First-principles data

Calculations on InVO3 in Cc with r²SCAN+U yield a volume of 11.3 Å³/atom.
With r²SCAN+rVV10, we obtain for Au₂SbSe₃ in Pbcm a volume of 26.9 Å³/atom.
With r2SCAN, we obtain for Li13Ti15C135 in Cmmm a volume of 9.3 Å³/atom.
Calculations on AuScO in P1̄ with r2SCAN yield a volume of 14.7 Å³/atom.
Calculations on Mg₃O₂S in Immm with r²SCAN+rVV10 yield a volume of 12.4 Å³/atom.
Calculations on Nb2InSn in Imm2 with r2SCAN yield a volume of 20.5 Å³/atom.
With r²SCAN+rVV10, we obtain for Cu₂PSe₄F in P1̄ a volume of 21.1 Å³/atom.
With r²SCAN+rVV10, we obtain for TlBi₂AsTe₂ in P3̄m1 a volume of 31.6 Å³/atom.
With r²SCAN+rVV10, we obtain for SnN₂O₆ in P2₁ a volume of 12.2 Å³/atom.
Calculations on ZnSbCl₇ in C2 with r²SCAN+rVV10 yield a volume of 25.3 Å³/atom.
With r²SCAN+U, we obtain for vanadium(III) oxyfluoride in P2₁/c a volume of 10.2 Å³/atom.
With PBEsol, we obtain for Nb₄Si in P4/nbm a volume of 16.8 Å³/atom.
Calculations on IrSF in Pbcn with r²SCAN+rVV10 yield a volume of 14.3 Å³/atom.
Calculations on La₂YCuO₅ in R3m with r2SCAN yield a volume of 16.5 Å³/atom.
Calculations on Ti3WN6 in C2/m with r2SCAN yield a volume of 13.1 Å³/atom.
With r²SCAN+rVV10, we obtain for Al₂SnO₅ in C2/c a volume of 9.7 Å³/atom.
Calculations on La₃V₄O₁₂ in I4/mmm with r2SCAN yield a volume of 11.9 Å³/atom.
Calculations on Ni3Fe8TeO18 in Pc with r²SCAN+U yield a volume of 10.3 Å³/atom.
With HSE06, we obtain for KBa₂Be₂(BC₄O₁₂)(CO₃)₂ in I4̄2d a volume of 12.7 Å³/atom.
Calculations on CuCdO₂ in P2/c with r²SCAN+U yield a volume of 11.7 Å³/atom.
With r2SCAN, we obtain for Zn₂TiMoN₄ in R3̄m a volume of 10.5 Å³/atom.
Calculations on Mn₂VS₄ in P1̄ with r²SCAN+rVV10 yield a volume of 17.4 Å³/atom.
With r2SCAN, we obtain for Sm5Ni3C in P21/m a volume of 22.1 Å³/atom.
Calculations on BiCo2GaO5 in Cmcm with r²SCAN+U+rVV10 yield a volume of 11.0 Å³/atom.
Calculations on LiCr₂Re₂F₁₅ in C2/c with r²SCAN+U yield a volume of 12.4 Å³/atom.
Calculations on CoZn2Si in P21 with r2SCAN yield a volume of 12.3 Å³/atom.
With r²SCAN+rVV10, we obtain for Hf₂Se₅ in P2₁/m a volume of 24.4 Å³/atom.
With r²SCAN+U, we obtain for Mg₁₂Cd₂Zn₄Ni₃O₂₁ in P3̄m1 a volume of 9.7 Å³/atom.
Calculations on Ni₂Pd₆Sb in Immm with r2SCAN yield a volume of 14.7 Å³/atom.
Calculations on La₂NbAg in P4/nmm with r2SCAN yield a volume of 28.6 Å³/atom.
Calculations on LiNi₃O₄ in I4₁ with r²SCAN+U yield a volume of 8.8 Å³/atom.
Calculations on Au₂Al in Pnma with r2SCAN yield a volume of 16.6 Å³/atom.